transition-state theory on optB88-vdW//r2SCAN+rVV10 run on chlorinated (-111) surface of monoclinic HfO2 with terminal and bridging Cl coverages of 2.3 and 6.9 nm⁻², respectively, RuO4 adsorbed, 10 Pa gas pressure, 1.31 nm² cell (remark: not checked against measurements; includes the strain of a crowded layer) finished: log10(θ) at adsorption-desorption equilibrium for the intact molecule, 250 °C, reactions ignored = -8.1